DFT results

| Formula | Symmetry | System | Method | Distance between the Rh-Rh neighbours that the load stretches most (at 17.5% shear strain) [Å] | Distance between the Rh-Rh neighbours that the load stretches most (at 21% shear strain) [Å] | Distance between the Rh-Rh neighbours that the load stretches most (at 24.5% shear strain) [Å] | Distance between the Rh-Rh neighbours that the load stretches most (at 28% shear strain) [Å] | Distance between the Rh-Rh neighbours that the load stretches most (at 31.5% shear strain) [Å] | Distance between the Rh-Rh neighbours that the load stretches most (at 35% shear strain) [Å] |
|---|---|---|---|---|---|---|---|---|---|
| RhAl | Pm-3m | in shear on (112) along [-1-11], other stresses relaxed | r2SCAN | 3.297 | 3.361 | 3.423 | 3.483 | 3.539 | 3.592 |